* C₁₁H₁₂O₆ [P1̄]: r2SCAN+rVV10 elastic stiffness constant C24 -0.6 GPa, elastic stiffness constant C25 0.2 GPa, elastic stiffness constant C26 1.5 GPa, elastic stiffness constant C34 5.7 GPa, elastic stiffness constant C35 -2.5 GPa, elastic stiffness constant C36 -1.3 GPa
* La2WC3 [Cmce]: r²SCAN average QTAIM atomic volume of La 21.4 Å3, average QTAIM atomic volume of W 13.7 Å3, average QTAIM atomic volume of C 17.8 Å3
* AgAuF₄ [I4/mcm]: r²SCAN energy separation between the two highest valence bands 0.00 eV
* GaSeBr₇ [Pc]: r2SCAN+rVV10 E above hull 0.0 meV per atom, E_coh 2.30 eV/atom, density 3.91 g/cm3